First-principles data

Calculations on KC2PO4N4H6 [Fdd2] with DD-RSH-CAM yield a theoretical bandgap energy of 9.5 eV.